HPbOCl in Pnma, No. 62, under +4.5% shear between [001] and [010] / LDA / elastic strain energy 0.775 meV atom⁻¹ / shearing stress 0.355 GPa
Fe₂Si (iron silicide) in P6₃/mmc, No. 194, under 6 GPa pressure / revTPSS / net spin moment 1.10 μ_B/atom
ordered Ga₀.₁₂₅Al₀.₈₇₅ in R-3m, No. 166 / PET-OMAD-S (machine-learned potential) / E_f 0.01 eV atom⁻¹
SnGe₂Te₃ in P-3m1, No. 164 / PBEsol / calculated energy gap 0.16 eV
anti-CdI2-type Ti₂O, under 4 GPa pressure / PET-OMat-S (machine-learned potential) / mean atomic volume 12.0 Å3/atom
CdPTe₃ in C2/m, No. 12 / PBE+D3(BJ) (remark: doubtful) / hole effective mass (harmonic mean over directions) 0.418 m₀
corundum V₂O₃ / PBEsol (remark: doubtful) / density of electronic states g(E) within roughly 0.2 eV on either side of the Fermi level 0.304 states/eV per atom / spin polarization P close to the Fermi level 19.76 %
In₃AlGa₂N₆ (indium aluminum gallium nitride) in P31m, No. 157 / GFN1-xTB (tight binding) / min. optical phonon freq. at Γ (imag. as negative) 80.91 1/cm
Ca₂CuFeO₄ (calcium copper iron oxide) in P4/mmm, No. 123, biaxial ε_∥ = +3.6%, (001) plane / rigid-ion Morse (force field) (remark: doubtful: it relaxed to a cell whose proportions differ from the given one's by over 8%) / elastic strain energy 41.97 meV atom⁻¹ / half-trace of the in-plane stress tensor (compression negative) 15.25 GPa
SiGe₂N₄ in P2₁/m, No. 11, biaxial ε_∥ = +1%, (001) plane / PBEsol / elastic strain energy 2.471 meV atom⁻¹ / half-trace of the in-plane stress tensor (compression negative) 3.721 GPa
Nb₂Si₃C₅ in R3m, No. 160 / PBEsol / lattice constant a 3.167 Å / length of lattice vector c 40.55 Å / calculated density 4.670 g/cm3 / ⟨d_NN⟩ 1.946 Å
Y₂InN₃ (yttrium indium nitride) in P-3m1, No. 164, under 5 GPa pressure / PBEsol (remark: without LO-TO splitting) / top zone-centre optical mode 578 1/cm